Simulation summary

Task: estimate the r²SCANh result for hexagonal delafossite copper scandium oxide.
Answer: magnetic moment 0.00 μB per atom